crystal & space group & system & experiment & functional & remark & result \\
\hline
Tl2RuCl2Br4 & C2/m & -2.25% biaxial strain in the (010) plane, other dimensions held & - & DFT-PBEsol & - & net magnetization 0.22 μB/atom \\
C22H12S2 & P21 & P = 4 GPa & - & r²SCAN+D4 & - & harmonic average of the effective mass of holes over crystal directions 1.773 mₑ \\
Ni2CoAl3 & P4/mmm & - & - & PBEsol+SOC & - & electronic density of states near the Fermi level (within about 0.2 eV) 0.499 states/eV per atom \\
Pb5SnTe6 & C2/m & - & - & MACE-MPA-0 (machine-learned potential) & - & bulk modulus K 38 GPa \\
FePt4Pd3 & I4/mmm & - & - & PBEsol+DMFT & - & highest long-lived on-site d-electron moment in the paramagnetic (PM) phase 2.962 μ_B; largest unscreened (instantaneous) d-shell local moment 3.099 μ_B \\
Ca2Rh2Zn & Immm & - & - & DFT (r2SCAN) & - & electronic density of states near the Fermi level (within about 0.2 eV) 0.503 states/eV per atom \\
Hf5TaAlC3 & P3m1 & - & - & r²SCAN-L & doubtful: it includes the strain energy of another functional's geometry & E_form -0.55 eV atom⁻¹ \\
NbRuFeIn & F-43m & +3% biaxial strain in the (001) plane, other dimensions held & - & DFT (LDA) & - & electronic density of states near the Fermi level (within about 0.2 eV) 0.327 states/eV per atom; mean Fermi velocity ⟨vF⟩ 1.927 10⁵ m/s \\
Hf2In2C & R-3m & -1.5% biaxial strain in the (0001) plane & - & DFT (r2SCAN) & - & electronic density of states near the Fermi level (within about 0.2 eV) 0.369 states/eV per atom; strain energy 7.296 meV per atom; average in-plane normal stress (+ tensile, − compressive) -4.009 GPa \\
C6H4Br2O2Se & Pc & - & - & MS-B86bl & doubtful & harmonic average of the effective mass of holes over crystal directions 5.204 mₑ \\
CuInSe2 & C2/m & - & CuInSe2 (I-42d): formation enthalpy = -200 kJ/mol & DFT (LDA) & doubtful: it includes the strain energy of another functional's geometry & E_form -0.27 eV atom⁻¹ \\
AuBe5-type UNi5 & - & biaxially strained by +4.5% in the (111) plane & - & BEEF-vdW & - & calculated energy gap 0.00 eV \\